Calculated properties

Cu$_{2}$AuInTiSe$_{4}$ (P$\bar{4}$2m, #111) was studied in TPSS (remark: doubtful), where its hole conductivity effective mass (directional harmonic mean) equals 0.771 m_e.
Within LDA+SOC, VFe$_{2}$ (I4/mmm, #139) (remark: doubtful) is found to have a total magnetic moment per atom of 1.07 μB/atom.